Computed values

r²SCAN+rVV10 run on antiparallel CdI₂-type ZnI₂ bilayer, sliding path from AbC AcB stacking to AbC BaC stacking, sites lettered from the bottom, anions in capitals (remark: not checked against measurements; rough, as the fitted sliding curve is poor) finished: γ_DW (shear, Frenkel-Kontorova) = 0.379 eV/nm, Frenkel-Kontorova tensile soliton energy = 0.719 eV/nm, width of a tensile stacking boundary according to the Frenkel-Kontorova model = 5.57 nm
optB86b-vdW run on bilayer of α-In₂Se₃-type In₂S₃, top layer fourfold side down and bottom layer fourfold side up, sliding from AcBbA BcCaB to AcBbA CaAbC stacking, at +2% biaxial strain, sites lettered from the bottom, anions in capitals (remark: not checked against measurements; a layer's own planes slip at some shifts, so it may keep its form only by symmetry) finished: γ_DW (shear, Frenkel-Kontorova) = 0.689 eV/nm, Frenkel-Kontorova tensile soliton energy = 1.248 eV/nm, width of a tensile stacking boundary according to the Frenkel-Kontorova model = 5.61 nm
LDA run on bilayer of MoSiGeN4 (N-Si-N-Mo-N-Ge-N from the bottom) on MoSiGeN4 (N-Ge-N-Mo-N-Si-N from the bottom) sliding from AbBcBbA BcCaCcB to AbBcBbA CaAbAaC stacking, sites lettered from the bottom, anions in capitals (remark: not checked against measurements) finished: γ_DW (shear, Frenkel-Kontorova) = 1.476 eV/nm, Frenkel-Kontorova tensile soliton energy = 2.516 eV/nm, width of a tensile stacking boundary according to the Frenkel-Kontorova model = 12.07 nm
optB86b-vdW run on pair of identically oriented GaS monolayers undergoing interlayer slip from AbbA BccB to AbbA CaaC stacking, under a vertical pressure of 4 GPa, sites lettered from the bottom, anions in capitals (remark: not checked against measurements) finished: γ_DW (shear, Frenkel-Kontorova) = 1.223 eV/nm, Frenkel-Kontorova tensile soliton energy = 1.974 eV/nm, width of a tensile stacking boundary according to the Frenkel-Kontorova model = 3.87 nm
r²SCAN+rVV10 run on bilayer of H-WSTe (Te-W-S from the bottom) on H-WSTe (S-W-Te from the bottom) sliding from AbA BcB to AbA CaC stacking, sites lettered from the bottom, anions in capitals (remark: not checked against measurements) finished: γ_DW (shear, Frenkel-Kontorova) = 0.826 eV/nm, Frenkel-Kontorova tensile soliton energy = 1.285 eV/nm, width of a tensile stacking boundary according to the Frenkel-Kontorova model = 7.61 nm
rev-vdW-DF2 run on an antiparallel bilayer of Bi2Te3 sliding from AbCaB CbAcB to AbCaB AcBaC stacking, sites lettered from the bottom, anions in capitals (remark: not checked against measurements; sensitive to the choice of valence shells) finished: γ_DW (shear, Frenkel-Kontorova) = 0.894 eV/nm, Frenkel-Kontorova tensile soliton energy = 1.476 eV/nm, width of a tensile stacking boundary according to the Frenkel-Kontorova model = 5.07 nm
optB86b-vdW run on a parallel bilayer of MoSi2N4 sliding from AbBcBbA BcCaCcB to AbBcBbA CaAbAaC stacking, at -4% biaxial strain, sites lettered from the bottom, anions in capitals (remark: not checked against measurements) finished: γ_DW (shear, Frenkel-Kontorova) = 1.395 eV/nm, Frenkel-Kontorova tensile soliton energy = 2.432 eV/nm, width of a tensile stacking boundary according to the Frenkel-Kontorova model = 14.81 nm